Calculated properties

| crystal | case | functional | remark | Ea,app (from the gas-phase reactant) [eV] |
|---|---|---|---|---|
| decomposition of *(CH3)2NNH2 to *N(CH3)2 and *NH2 on CH2CHCH2-modified Ru(0001) (CH2CHCH2 coverage 2.9 nm⁻²) | slab area 1.02 × 10⁻¹⁴ cm² per cell | RPBE//rev-vdW-DF2 | any barrier to entering the layer is left out | 1.11 |
| SiH4(ads) → SiH3(ads) + H(ads) on Mo(321) at a Si precoverage of 5.4 nm⁻² | slab area 1.11 × 10⁻¹⁴ cm² per cell | optB88-vdW//rev-vdW-DF2 | the same calculation in rev-vdW-DF2 missed its lab check on clean surfaces' barriers | -1.44 |